Calculated properties

Calculations on AlGa₂BP₄ (space group Pm, no. 6) (biaxially strained by -4.5% in the (001) plane) with GFN1-xTB (tight binding) yield a strain energy of 43.43 meV atom⁻¹ and an average in-plane stress (tensile positive) of -8.259 GPa.
With MACE-MPA-0 (machine-learned potential), we obtain for Ba₂ZnAsBi (space group Ima2, no. 46) (+1.6% [100] uniaxial strain) a strain energy of 1.427 meV atom⁻¹ and a stress along the uniaxial loading direction (positive for tension) of 0.807 GPa.
Calculations on cinnabar-type mercury monoxide (-0.75% [11̄00] uniaxial strain) with r²SCAN+D3(BJ)-ATM yield a strain energy of 0.113 meV atom⁻¹ and a stress along the uniaxial loading direction (positive for tension) of -0.294 GPa.
Calculations on Pb2Sn2TeSSe2 (space group P4/mmm) (+1.5% biaxial strain in the (100) plane, other dimensions held) with r2SCAN yield a strain energy of 4.029 meV atom⁻¹ and an average in-plane stress (tensile positive) of 1.368 GPa.